[r²SCAN+rVV10] La₆In₂ON (#225): number of 5d electrons per lanthanum atom in filled states = 1.9, lanthanum 5d band centre (filled states only, Fermi level at zero) = -1.76 eV, number of 4f electrons per lanthanum atom in filled states = 0.1, lanthanum 4f band centre (filled states only, Fermi level at zero) = -2.12 eV, number of 5s electrons per indium atom in filled states = 1.2, indium 5s band centre (filled states only, Fermi level at zero) = -5.24 eV
[r²SCAN] LaMgInGe2 (P3m1): number of 5p electrons per indium atom in filled states = 2.0, occupied In 5p band center relative to the valence band maximum = -3.94 eV, number of 4s electrons per germanium atom in filled states = 1.4, occupied Ge 4s band center relative to the valence band maximum = -8.53 eV, number of 4p electrons per germanium atom in filled states = 3.3, occupied Ge 4p band center relative to the valence band maximum = -2.34 eV
[r²SCAN+rVV10] tetragonal AgI (P4/nmm): number of 4d electrons per silver atom in filled states = 9.9, occupied Ag 4d band center relative to the valence band maximum = -3.45 eV, number of 5p electrons per iodine atom in filled states = 5.4, occupied I 5p band center relative to the valence band maximum = -2.48 eV
[r²SCAN+rVV10] TlLaI (R-3m): number of 6s electrons per thallium atom in filled states = 1.2, occupied Tl 6s band center relative to the valence band maximum = -6.69 eV, number of 6p electrons per thallium atom in filled states = 2.1, occupied Tl 6p band center relative to the valence band maximum = -2.08 eV, number of 5d electrons per lanthanum atom in filled states = 1.9, number of 4f electrons per lanthanum atom in filled states = 0.2